DFT results

1. Ruddlesden-Popper Sr4Sn3O10, stress-free, space group P21/c, the ideal Ruddlesden-Popper cell's axes a ≤ b, single domain at 0 K and fixed strain: DFT-PBEsol (remark: not checked against measurements; the Ruddlesden-Popper cell can't hold tilts that may lower it) large-signal permittivity along b over ±1 MV/cm 17.7, ΔP<sub>b</sub> from 0 to 1 MV/cm (E ∥ b) 1.48 μC/cm2, charged energy density for a b-axis field of 1 MV/cm 0.74 J/cm³
2. monoclinic HfO2 (P21/c), N on O's site next to interstitial Cu, charge -1, spin 1/2, on the O site with 4 Hf at a mean 2.20 Å, about C1 symmetry, nucleus: O with 4 Hf at 2.06 to 2.34 Å and 1 Cu at 2.24 Å, 2.24 Å from the atom with the most spin: r2SCAN on HSE06 geometries (remark: this charge is never the stable one; in a test radical the isotropic part was over 25% off the all-electron value) ¹⁷O A<sub>iso</sub> -49.9 MHz, anisotropic part b of the ¹⁷O hyperfine interaction (A∥ = a<sub>iso</sub> + 2b) -9.64 MHz
3. m-zirconia, Ga<sub>Zr</sub>-N<sub>O</sub> pair, charge +3, spin 1/2, on the O site with 3 Zr at a mean 2.09 Å, about C1 symmetry, nucleus: Zr with 6 O at 2.00 to 2.29 Å and 1 N at 2.79 Å, 2.79 Å from the atom with the most spin: DFT-HSE06 (remark: the isotropic part lacks core polarization) b(⁹¹Zr) (axial hf coupling, A∥ = a + 2b) -2.12 MHz
4. single Ga atom on free-standing monolayer 1H-WSe<sub>2</sub> with one Se of the top layer substituted by O, where it lands from below: r2SCAN+rVV10 Bader charge of Ga 0.59 e, shortest gallium–selenium distance 2.73 Å
5. Si(NH<sub>2</sub>)<sub>2</sub>(OH)-NHSiH<sub>3</sub> (silicon nitride cluster model) + H<sub>3</sub>PO<sub>4</sub> in water at the first intermediate of Si-N cleavage, 1 further explicit water, etchant at 1 mol/L, associative path; at this point: adduct: B3LYP-D4/C-PCM d(Si–N) for the bond to the leaving group 1.715 Å
6. bixbyite indium oxide, Al<sub>In</sub>-Si<sub>In</sub> pair, charge +1, C1 symmetry: DFT-r2SCAN (remark: the structure may be metastable in r2SCAN; the defect has a further local mode, which wasn't calculated) average distance between the defect Si atom and 4 neighboring O atoms 1.687 Å, average distance between the defect Al atom and 2 neighboring O atoms 1.846 Å, total spin moment m<sub>spin</sub> 0 μB
7. a-InGaZnO<sub>4</sub> terminated by OH at an areal density of 6.9 nm⁻², band of the Ga-O stretch of OH bonded to Ga (one mode per cell) at the reacting site after the step O-H* + SiMe3(NMe2) → O-SiMe3* + HNMe2, 1.2 nm² cell: DFT-PBEsol (remark: one small patch, and a learned potential made the glass; the product may have lower forms) average length of the stretching bonds 1.830 Å
8. amorphous In-Ga-Zn oxide (In:Ga:Zn = 1:1:2), O atom (neighbours Zn at 2.03 Å (which has 4 O), In at 2.11 Å (6 O), Ga at 2.15 Å (5 O), In at 2.31 Å (4 O), Zn at 2.45 Å (5 O); 3.26 Å from the defect) at an O vacancy holding one H (charge -1; as H on metal; the missing O was bonded to 1 In, 1 Ga and 2 Zn; nearest metals In at 2.0 Å, Zn at 2.0 Å, Zn at 2.1 Å, Ga at 2.2 Å and Zn at 3.4 Å): LAK on r2SCAN geometries (remark: such values missed their lab check; a learned potential made the glass; metals trap two of the electrons, and in HSE06 such forms are almost never as stable as charge +1) C_Q (e²qQ/h) of ¹⁷O 2.81 MHz, asymmetry η<sub>Q</sub> of the quadrupole coupling tensor 0.44
9. Rh(CH<sub>2</sub>CHCH<sub>2</sub>)(CO)<sub>2</sub>(ads) → Rh(CO)<sub>2</sub>(ads) + CH<sub>2</sub>CHCH<sub>2</sub>(ads) on O-covered Rh(211), initial O coverage 7.5 atoms nm⁻², 1.07 nm² cell: optB88-vdW//rev-vdW-DF2 (remark: the same calculation in rev-vdW-DF2 missed its lab check on clean surfaces' barriers; the layer rearranges into a higher form than its reference, and a lower one may exist) E<sub>a</sub> from the adsorbed reactant 0.14 eV, transition-state energy referenced to the vapour-phase reactant -2.16 eV
10. a-ZrO<sub>2</sub>/a-Al<sub>2</sub>O<sub>3</sub> stack, Zr atom (bonded to 6 O at 2.07 to 2.29 Å; 2.1 Å from the defect's centre; 4.8 Å into the amorphous ZrO2 from the other interface) at an O vacancy (charge 0; 5.5 Å into the amorphous ZrO2 from the interface) in a stack: r2SCAN ΔSCF on HSE06 geometries (remark: atoms' shifts narrowly missed their lab check; one small model of the interface) Zr 3d XPS peak shift toward higher binding energy from the average position inside the amorphous ZrO<sub>2</sub> before the defect is introduced -1.27 eV
11. a-Si<sub>2</sub>N<sub>2</sub>O slab carrying 1.7 NH<sub>2</sub>, 3.4 OH and 3.4 NH per nm² of surface, etch step (*N)(*O)2Si(NH2) + HF(g) + H2O(g) → (*N)(*O)2SiF + H2O(g) + NH3(g) (HF replacing NH2, with H2O as the proton's relay), at the Si that starts bonded to O at 1.63, O at 1.64, N at 1.71 and N at 1.72 Å, whose 1.71 Å bond breaks, 1.18 nm² cell: RPBE//r2SCAN+rVV10 (remark: r2SCAN+rVV10 missed its lab check on barriers; its edge-sharing tetrahedra may be unusually reactive; one patch of a glass that a learned potential made; one site of one small amorphous model; the surface is metastable, as it has a lower form) energy barrier from the adsorbed reactants to the transition state 0.89 eV, effective barrier (largest energy rise from an earlier to a later state along the pathway, including desorption) 0.89 eV
12. interstitial O near the a-HfO<sub>2</sub>/a-InGa<sub>3</sub>Zn<sub>2</sub>O<sub>8</sub> interface, 0.1 Å into the amorphous HfO2 from interface 2, bonded to 1 Hf + 2 O at charge +2, bonded to 2 Hf + 1 In at charge -2: HISS (remark: one site in one model; the same calculation in HSE06 missed its lab check) disproportionation energy U_eff for 2 D^q → D^(q+1) + D^(q−1), q = +1 -0.01 eV, disproportionation energy U_eff for 2 D^q → D^(q+1) + D^(q−1), q = 0 1.74 eV
13. the product complex of the gas-phase abstraction Pt(CH3)3Cp + F → Pt(CH2)(CH3)2Cp + HF, doublet: ωB97X-D3(BJ) distance between the C and H atoms whose bond is broken in the reaction 1.90 Å, Mayer bond order for the carbon–hydrogen bond that undergoes cleavage in the reaction 0.18, d(F–H) for the bond formed by the reaction 0.96 Å, Mayer bond order of the F–H bond formed in the reaction 0.87
14. lone Co adatom on the Zn-alloyed Cu(100) surface, with Zn in 25% of top-layer sites: RPBE (remark: not checked against measurements; the added element's arrangement is assumed) E<sub>d</sub> (hopping, easiest direction) 0.610 eV, activation energy for adatom exchange with a surface atom 0.606 eV
15. the aqueous oxidation of the Ge-Si bond of Ge(OH)3-SiH3 (a cluster model of SiGe) by peracetic acid with HF, 3 further explicit waters, etchant at 1 mol/L, its parts already together, multistep oxidation: ωB97M-V/SMD//B3LYP-D4 (remark: this method missed its lab check) electronic energy of the pre-reaction complex with respect to the separated reactants -41.5 kJ mol⁻¹, E<sub>el</sub>(TS1, Ge-F formation) − E<sub>el</sub>(separated reactants) -24.7 kJ mol⁻¹, ΔE<sub>el</sub> (separated reactants → INT1 adduct) -33.5 kJ mol⁻¹, electronic energy of the second transition state relative to the separated reactants (Si-F forms and Ge-F breaks) -11.9 kJ/mol, electronic energy of the second intermediate relative to the separated reactants (with the bond whole) -27.8 kJ/mol, third-step (H transfer) transition-state electronic energy relative to the reactants at infinite separation -24.7 kJ mol⁻¹
16. diffusion of the interstitial N along the (103)[010] symmetric tilt grain boundary in C11b WSi2: DFT-PBEsol (remark: not checked against measurements) diffusion barrier along [010] 0.90 eV, diffusion barrier along [-301] 1.99 eV, minimum migration barrier over directions, relative to the bulk value 0.05 eV, migration barrier in the easiest direction minus the bulk's, plus the segregation energy -1.32 eV
17. purple plague (#225), vacancy-assisted Li migration, on Al's site, paired with a vacancy of Al: DFT-r2SCAN (remark: not checked against measurements; activation energies built on it missed their lab check) activation energy for migration in three dimensions 1.19 eV, energy of the highest solute–vacancy exchange transition state above the lowest-energy solute–vacancy pair 0.54 eV
18. gas-phase Hhfac-elimination reaction Ir(hfac)(CO)<sub>2</sub> + HCl → IrCl(CO)<sub>2</sub> + Hhfac, Hhfac: hexafluoroacetylacetone (enol), hfac: hexafluoroacetylacetonate: r2SCAN-D4//ωB97X-D3(BJ) (remark: the same calculation in ωB97M-V missed its lab check on transition metals' reaction enthalpies) ΔH<sub>r</sub>(T = 298 K) 85.1 kJ mol⁻¹
19. hydroxylated α-Al<sub>2</sub>O<sub>3</sub>(0001) with 15.3 bridging OH per nm², reaction O-H* + O-Zr(OH)3* → (O)2Zr(OH)2* + H2O (condensation; following O-H* + ZrCl4 → O-ZrCl3* + HCl and then O-ZrCl3* + H2O → O-ZrCl2(OH)* + HCl and then O-ZrCl2(OH)* + H2O → O-ZrCl(OH)2* + HCl and then O-ZrCl(OH)2* + H2O → O-Zr(OH)3* + HCl; the grafted Zr is bonded to one O and two OH of the surface), 1.37 nm² cell: transition-state theory on HSE06-D3(BJ)//r2SCAN+rVV10 (remark: not checked against measurements; the products lie above the transition state) barrier-crossing rate constant at 100 °C expressed as log10(k/s⁻¹) 5.6, barrier-crossing rate constant at 200 °C expressed as log10(k/s⁻¹) 7.3, barrier-crossing rate constant at 300 °C expressed as log10(k/s⁻¹) 8.3, barrier-crossing rate constant at 400 °C expressed as log10(k/s⁻¹) 9.1
20. tungsten carbide (#187), vacancy-assisted Sc migration, on W's site, paired with a vacancy of W: DFT-r2SCAN Bader charge of Sc in the lowest-energy configuration 1.64 e, μ(Sc) in the lowest-energy state 0 μB, ground-state relaxation volume 1.1 Å³, shortest Sc-C distance in the lowest-energy state 2.22 Å, shortest Sc-W distance in the lowest-energy state 2.82 Å
21. In-Ga-O in the amorphous phase (In:Ga at. ratio 1:5), O atom (neighbours Ga at 1.84 Å (which has 4 O), Ga at 1.89 Å (4 O), Ga at 1.95 Å (5 O); 2.71 Å from the defect) at an O vacancy (charge 0; the missing O was bonded to 3 Ga; nearest metals Ga at 1.5 Å, Ga at 1.8 Å, Ga at 2.4 Å, Ga at 2.9 Å and In at 3.6 Å): DFT-r2SCAN (remark: such values missed their lab check; a learned potential made the glass) C_Q (e²qQ/h) of ¹⁷O 6.28 MHz, asymmetry η<sub>Q</sub> of the quadrupole coupling tensor 0.37
22. YAl (#63), Al randomly substituted for Y, 6.2 per 100 lattice sites, or 12% of the Y sites: DFT-PBEsol (remark: even the perfect host changes shape in PBEsol, so it may not keep this structure; the lattice partly rebuilt itself on relaxing; a cell changed shape, which a film might not allow) root-mean-square displacement of atoms from their ideal lattice positions 0.35 Å, peak principal strain w.r.t. the perfect crystal of equal volume, any cell, error up to 2 percentage points 13.4 %
23. reaction Co(CO)<sub>4</sub>* → Co(CO)<sub>3</sub>* + CO* on the Co/Si termination of CoSi(100) precovered by CO at 3.4 per nm², 1.17 nm² cell: harmonic transition-state theory on RPBE//rev-vdW-DF2 (remark: it may split as it lands; only an estimate, as no saddle converged; may be too fast, as any rise to the separated fragments isn't counted) log10 of the forward rate coefficient in s⁻¹ at 200 °C 13.0, log10 of the forward rate coefficient in s⁻¹ at 300 °C 13.1, log10 of the forward rate coefficient in s⁻¹ at 400 °C 13.1
24. zirconium disilicide (#63), F at a vacancy trap on the Zr sublattice, F next to 1 Si, host Si displaced off the lattice sites: DFT-r2SCAN (remark: rough, from a coarse k-mesh) Ω<sub>rel</sub> -3.5 Å³
25. diamond-cubic germanium, B<sub>Ge</sub>-S<sub>Ge</sub> pair, net spin 0 μB at charge +1 and 1 μB at charge 0: HSE06 + one-dimensional multiphonon theory (remark: such values missed their lab check badly, and real capture can be far faster) direct MPE hole capture cross section at 300 K (initial charge 0) 3.8e-15 cm², direct MPE hole capture cross section at 150 K (initial charge 0) 3.6e-15 cm², direct MPE hole capture cross section at 450 K (initial charge 0) 3.3e-15 cm², direct multiphonon hole capture coefficient at 300 K for the defect in charge state 0 7.2e-08 cm³/s, thermal activation energy of σ<sub>p</sub> near 300 K, hole capture by the defect in charge state 0 -0.01 eV
26. 2H-WSe2 (P63/mmc) with V on 12.5% of the W sites (2.0×10²¹ cm⁻³), bulk layered crystal, periodic array of neutral dopants, at the undoped r2SCAN+rVV10 lattice, no spin-orbit coupling: LAK on r2SCAN+rVV10 geometries (remark: not checked against measurements) spin magnetic moment per dopant atom 0.59 μB, local magnetic moment of V 0.49 μB, mag. moment on the atoms bonded to V -0.08 μB
27. La on Si's site near the interface of nitrided SiO2 on the polar faces of 4H-SiC, 2.9 Å into the 4H-SiC from interface 1, the Si face, (0001), of 4H-SiC against nitrided SiO2: HISS (remark: one site in one model; a metastable level in HSE06) +2/+1 CTL referenced to the 4H-SiC VBM 0.82 eV, +1/0 CTL referenced to the 4H-SiC VBM 0.75 eV
28. amorphous phase of In-Ga-Zn-O with 3:2:1 cation stoichiometry, O atom (bonded to 1 In, 1 Ga and 1 Zn; 2.79 Å from the defect) at an O vacancy holding one H (charge +1; as H on metal; the missing O was bonded to 1 Ga and 3 Zn; nearest metals Ga at 1.8 Å, Zn at 2.1 Å, Zn at 2.4 Å, Zn at 2.5 Å and In at 3.2 Å): LAK on r2SCAN geometries (remark: such values missed their lab check; a learned potential made the glass) C_Q (e²qQ/h) of ¹⁷O 3.35 MHz
29. Ta(110) surface carrying 19.6 adsorbed chlorine atoms per nm², with no termination before adsorption, 0.92 nm² cell: r2SCAN+rVV10 (remark: a rebuilt layer, which a real surface needn't reach) n<sub>bb</sub>,broken per simulation cell 12
30. (CH<sub>3</sub>)<sub>3</sub>CNH<sub>2</sub> adsorbed on CH<sub>2</sub>CHCH<sub>2</sub>-precovered Ir(111) with 2.9 CH<sub>2</sub>CHCH<sub>2</sub> per nm², 1.03 nm² cell: rev-vdW-DF2 (remark: this method missed its lab check on clean surfaces) binding energy to the surface (negative if bound) -1.14 eV, adsorption energy penalty vs. the clean surface (positive = weaker binding) 0.43 eV
31. BAs (F-43m) with Se on 6.25% of the As sites (2.3×10²¹ cm⁻³), periodic array of neutral dopants, at the undoped r2SCAN lattice, no spin-orbit coupling: HSE06 on r2SCAN geometries (remark: not checked against measurements) Fermi energy measured from the bottom of the conduction band 0.435 eV
32. In-Zn-O in the amorphous phase (In:Zn at. ratio 1:1), Zn atom (bonded to 4 O; 3.27 Å from the defect) at an O vacancy holding one H (charge +1; as H on metal; the missing O was bonded to 3 In; nearest metals In at 1.9 Å, In at 2.3 Å, In at 2.6 Å, Zn at 3.3 Å and Zn at 3.3 Å): LAK on r2SCAN geometries (remark: such values missed their lab check; a learned potential made the glass; includes a lasting rearrangement of the glass) ⁶⁷Zn NQCC (C_Q) 30.5 MHz